PtHfSi [No. 216], (110)-oriented surface, 10.8 Å thick film; DFT (PBE) (remark: doubtful: the gap is so narrow that the bands may be crossed or inverted); theoretical Eg 0.1 eV
SnNiAg₂ [No. 129], (100)-oriented surface, 8.4 Å thick film; SevenNet-0 (machine-learned potential); γ_surf 0.9 J/m2
zinc-blende CuBr, (110)-oriented surface, 12.1 Å thick film; MACE-MPA-0 (machine-learned potential); γ_surf 0.0 J/m2
Zr₂NbHf₂N₅ [No. 12]; DFT (PBE); mass per unit volume 9.967 g/cm^3; average distance from each atom to its closest neighbor 2.217 angstrom; lattice parameter a 10.61 angstrom; unit cell dimension b 3.209 angstrom; lattice parameter c 7.901 angstrom; β (conventional cell) 119.6 degrees
Ga₂Li₃ [No. 166], (0001)-oriented surface, 4.6 Å thick film; DFT (PBEsol); DOS within ~0.2 eV of EF 0.545 states/eV per atom
Zr₂CS MAX phase, (11-20)-oriented surface, 6.8 Å thick film; DFT (PBEsol); DOS within ~0.2 eV of EF 0.539 states/eV per atom
TiIrSi2 [Pmn21], (100) surface, 5.9 Å film; DFT (PBEsol); average distance from each atom to its closest neighbor 2.452 angstrom; slab thickness d between the centres of the outermost atoms 4.179 angstrom; separation of the closest pair of atoms 2.337 angstrom
SnCdAs₂ [No. 166]; DFT-LDA; average volume per atom 22 A^3/atom
Mo₂MnMgN₄ [No. 164], (11-20)-oriented surface, 7.1 Å thick film; HSE03; total magnetic moment per atom 0.4 μ_B/atom
Zr3CuPd3Si2 [P-62m]; DFT (PBE) (remark: doubtful: it includes the strain energy of another functional's geometry); formation energy -0.8 eV/atom
In₂SeS [No. 31], (100)-oriented surface, 8.2 Å thick film; r2SCAN meta-GGA; electron affinity (EA) 4.3 eV
SnGe3Si2N8 [Pm], Al substituting for Ge (site 2 of 3), 1 in 6; PW91 (remark: doubtful: the moment doesn't fit the electron count, so bands are partly filled on this k-mesh); theoretical largest energy gap near the Fermi level 2.178 eV; theoretical electronic gap between occupied and empty levels 0.000 eV